First-principles data

SCAN run on CoFeB in #46 finished: DOS near EF (about ±0.4 eV) = 0.514 states/eV per atom, electron spin polarization in an energy window around EF = -53.56 %, maximum atom-resolved spin moment = 2.540 Bohr magnetons
DFT-LDA run on Fe8WMo in #65 finished: DOS near EF (about ±0.4 eV) = 0.923 states/eV per atom, electron spin polarization in an energy window around EF = 11.40 %, maximum atom-resolved spin moment = 2.407 Bohr magnetons